Simulation summary

According to scalar-relativistic PBE0, the Zn–Ga pair (neutral atoms, isolated) (lowest state found, E(AB) − E(A) − E(B)) (remark: not checked against measurements) has an interaction energy (2 Å apart) of 0.964 eV, an interaction energy (2.2 Å apart) of 0.095 eV and an interaction energy (2.4 Å apart) of -0.255 eV.

According to scalar-relativistic LDA, the I–Cs pair (neutral atoms, isolated) (lowest state found, E(AB) − E(A) − E(B)) (remark: not checked against measurements) has an interaction energy (0.35 Å apart) of 10312.8 eV, an interaction energy (0.4 Å apart) of 7189.5 eV, an interaction energy (0.45 Å apart) of 5151.0 eV, an interaction energy (0.5 Å apart) of 3781.8 eV, an interaction energy (0.6 Å apart) of 2086.9 eV and an interaction energy (0.7 Å apart) of 1259.1 eV.

According to scalar-relativistic Hartree-Fock, the Cd–Sn pair (neutral atoms, isolated) (lowest state found, E(AB) − E(A) − E(B)) (remark: not checked against measurements) has an interaction energy (0.35 Å apart) of 9072.7 eV, an interaction energy (0.4 Å apart) of 6287.0 eV, an interaction energy (0.45 Å apart) of 4564.5 eV, an interaction energy (0.5 Å apart) of 3408.1 eV, an interaction energy (0.6 Å apart) of 1947.2 eV and an interaction energy (0.7 Å apart) of 1126.6 eV.

According to scalar-relativistic LDA, the Be–Sc pair (neutral atoms, isolated) (lowest state found, E(AB) − E(A) − E(B)) (remark: not checked against measurements) has an interaction energy (2.2 Å apart) of -0.975 eV.

According to scalar-relativistic ωB97M-V, an isolated pair of neutral Cr and Mn atoms (lowest electronic state found, relative to the separate atoms) (remark: not checked against measurements) has an interaction energy (0.2 Å apart) of 11085.2 eV, an interaction energy (0.25 Å apart) of 6754.8 eV, an interaction energy (0.3 Å apart) of 4318.5 eV, an interaction energy (0.35 Å apart) of 2903.9 eV, an interaction energy (0.4 Å apart) of 2048.1 eV and an interaction energy (0.45 Å apart) of 1493.2 eV.

According to scalar-relativistic MP2, the S–V pair (neutral atoms, isolated) (lowest state found, E(AB) − E(A) − E(B)) (remark: not checked against measurements) has an interaction energy (0.5 Å apart) of 792.0 eV, an interaction energy (0.6 Å apart) of 470.5 eV, an interaction energy (0.7 Å apart) of 294.8 eV, an interaction energy (0.8 Å apart) of 178.4 eV, an interaction energy (0.9 Å apart) of 106.3 eV and an interaction energy (1 Å apart) of 64.53 eV.

At the scalar-relativistic PBE0 level, an isolated pair of neutral In and Ta atoms (lowest electronic state found, relative to the separate atoms) (remark: not checked against measurements) shows an interaction energy (0.9 Å apart) of 426.6 eV and an interaction energy (1 Å apart) of 267.6 eV.

According to scalar-relativistic MP2, the Al–Rh pair (neutral atoms, isolated) (lowest state found, E(AB) − E(A) − E(B)) (remark: not checked against measurements) has an interaction energy (1.8 Å apart) of -3.071 eV and an interaction energy (2 Å apart) of -4.453 eV.

At the scalar-relativistic ωB97M-V level, the As–Kr pair (neutral atoms, isolated) (lowest state found, E(AB) − E(A) − E(B)) (remark: not checked against measurements) shows an interaction energy (2.2 Å apart) of 2.332 eV, an interaction energy (2.4 Å apart) of 1.687 eV, an interaction energy (2.6 Å apart) of 1.078 eV, an interaction energy (2.8 Å apart) of 0.578 eV, an interaction energy (3 Å apart) of 0.297 eV and an interaction energy (3.25 Å apart) of 0.117 eV.

At the scalar-relativistic r2SCAN level, the O–Mg pair (neutral atoms, isolated) (lowest state found, E(AB) − E(A) − E(B)) (remark: not checked against measurements) shows an interaction energy (0.3 Å apart) of 1021.0 eV, an interaction energy (0.35 Å apart) of 704.8 eV, an interaction energy (0.4 Å apart) of 495.3 eV, an interaction energy (0.45 Å apart) of 354.6 eV, an interaction energy (0.5 Å apart) of 258.7 eV and an interaction energy (0.6 Å apart) of 145.7 eV.

According to scalar-relativistic PBE0, the Ne–Bi pair (neutral atoms, isolated) (lowest state found, E(AB) − E(A) − E(B)) (remark: not checked against measurements) has an interaction energy (0.6 Å apart) of 722.4 eV, an interaction energy (0.7 Å apart) of 429.6 eV and an interaction energy (0.8 Å apart) of 268.6 eV.

According to scalar-relativistic Hartree-Fock, the Mg–Cr pair (neutral atoms, isolated) (lowest state found, E(AB) − E(A) − E(B)) (remark: not checked against measurements) has an interaction energy (1 Å apart) of 67.29 eV, an interaction energy (1.1 Å apart) of 44.36 eV, an interaction energy (1.2 Å apart) of 29.64 eV, an interaction energy (1.3 Å apart) of 20.38 eV, an interaction energy (1.4 Å apart) of 14.44 eV and an interaction energy (1.5 Å apart) of 10.50 eV.

According to scalar-relativistic CCSD(T), an isolated pair of neutral Be and Cl atoms (lowest electronic state found, relative to the separate atoms) (remark: not checked against measurements) has an interaction energy (1.3 Å apart) of 1.692 eV, an interaction energy (1.4 Å apart) of -0.931 eV and an interaction energy (1.5 Å apart) of -2.490 eV.

According to scalar-relativistic Hartree-Fock, the C–Ca pair (neutral atoms, isolated) (lowest state found, E(AB) − E(A) − E(B)) (remark: not checked against measurements) has an interaction energy (0.35 Å apart) of 817.5 eV, an interaction energy (0.4 Å apart) of 591.1 eV, an interaction energy (0.45 Å apart) of 442.9 eV, an interaction energy (0.5 Å apart) of 340.5 eV, an interaction energy (0.6 Å apart) of 205.3 eV and an interaction energy (0.7 Å apart) of 120.9 eV.

At the scalar-relativistic ωB97M-V level, the V–Ag pair (neutral atoms, isolated) (lowest state found, E(AB) − E(A) − E(B)) (remark: not checked against measurements) shows an interaction energy (2 Å apart) of 0.695 eV, an interaction energy (2.2 Å apart) of -0.709 eV and an interaction energy (2.4 Å apart) of -1.290 eV.

At the scalar-relativistic r2SCAN level, the Na–Mn pair (neutral atoms, isolated) (lowest state found, E(AB) − E(A) − E(B)) (remark: not checked against measurements) shows an interaction energy (2.8 Å apart) of -0.198 eV.